Simulation summary

compound	symmetry	case	theory	remark	result
zirconium mononitride (ZrN)	Fm-3m	shear displacement of 1/6[-1-12] across the (111) slip plane	RPBE on r2SCAN geometries	not checked against measurements	unstable stacking fault energy γ_usf with relaxation only normal to the slip plane 1389 mJ/m²; GSFE at full slip (normal relaxation only) 1008 mJ/m²
hafnium metal (Hf)	P63/mmc	shear displacement of 1/3[2-1-10] across the (0001) slip plane	r2SCAN	not checked against measurements	unstable stacking fault energy γ_usf with relaxation only normal to the slip plane 637 mJ/m²; normalised shear displacement at the peak of the γ-line, out-of-plane relaxation only 0.5; τ_max (relaxed only along the normal) 7.42 GPa
GaAs	P63mc	slip by 1/3[-12-10] on (10-10), between atomic planes 1.15 Å apart, between its closer planes	PBEsol on r2SCAN geometries	not checked against measurements	unstable stacking fault energy γ_usf with in-plane relaxation also allowed 1605 mJ/m²
GaRu	Pm-3m	shear displacement of 1/2[11-1] across the (112) slip plane	PBEsol on r2SCAN geometries	not checked against measurements	unstable stacking fault energy γ_usf with relaxation only normal to the slip plane 902 mJ/m²; GSFE at full slip (normal relaxation only) 902 mJ/m²